{"compound": "a free-standing (010) film of 6 cation layers cut from polar orthorhombic (Pca21) ZrO2", "system": "polar axis c, with 3 H2O taken up on each face per 27 Å² cell", "method": "LDA on r2SCAN+rVV10 geometries", "remark": "not checked against measurements", "formation energy relative to monoclinic P21/c bulk and gas-phase H2O at 0 K [meV per cation]": -244.7, "parent-crystal ΔE vs. bulk monoclinic (P21/c) [meV per cation]": 40.1}
{"compound": "unsupported (-111) nanosheet comprising 5 cationic layers of m-HfO2 (P21/c)", "system": "1 H2O(ads) per side per cell, cell area 44 Å²", "method": "r2SCAN on r2SCAN+rVV10 geometries", "remark": "not checked against measurements", "formation energy relative to monoclinic P21/c bulk and gas-phase H2O at 0 K [meV per cation]": 189.9}
{"compound": "freestanding (211)-oriented antipolar Pbca Hf0.5Zr0.5O2 thin film with a thickness of 5 cation layers", "system": "Miller indices referred to a 10.0 × 5.2 × 5.1 Å cell, alternating Hf and Zr planes, 8 H2O adsorbed per 90 Å² cell on each surface", "method": "r2SCAN on r2SCAN+rVV10 geometries", "remark": "not checked against measurements", "formation energy relative to monoclinic P21/c bulk and gas-phase H2O at 0 K [meV per cation]": -36.9, "parent-crystal ΔE vs. bulk monoclinic (P21/c) [meV per cation]": 40.9}